First-principles data

crystal	space group	system	functional	remark	result
Cs12PbHg11Sb12Se36	Cm	(11-1) surface	r²SCAN	-	specific surface energy 0.14 J/m^2
Sc2Te	Pnma	-	r2SCAN+rVV10	-	ΔH_f -0.95 eV/atom
AgGaTeSe	Cc	-	r2SCAN+rVV10	-	shallow-donor binding energy in the hydrogenic effective-mass approximation 9.2 meV; hydrogenic donor radius 68.2 angstrom; static relative permittivity ε_r screening a point charge 11.4
γ-Nb4N3	I4/mmm	(110) surface	PBEsol	-	WF 3.38 eV
BiSiTe3	P-31m	-	HSE06+D3	-	ΔH_f -0.20 eV/atom
Ni2TiIn(111) surface	Fm-3m	spin polarization neglected	PBEsol	-	specific surface energy 2.06 J/m^2
TaB	Cmcm	-	RPBE	−0.12 eV on another face	RPBE E_ad(CH3) 0.37 eV
CaLaFeSbO6	P1	-	r2SCAN+U	-	V/N 12.7 Å³/atom